Computed values

| formula | space group | system | method | remark | result |
|---|---|---|---|---|---|
| In5TlS6 | P21/m | Cd_In center (site 4 of 5), sublattice concentration 1/20 | DFT-LDA | - | calculated widest gap near the Fermi level 0.750 eV; calculated gap between filled and empty levels 0.000 eV |
| SbAs3 | Fdd2 | - | HSE06+D3(BJ) | doubtful: it includes the strain energy of another functional's geometry | energy of mixing from Sb and As in the Imma structure 11.15 meV/atom |
| InPtF6 | C2/m | - | GGA-PBEsol | doubtful: it includes the strain energy of another functional's geometry | formation energy -1.69 eV/atom |
| Ta4WC5 | I4/mmm | (001) surface, 11.0 Å film | HSE | doubtful | work function 3.36 eV |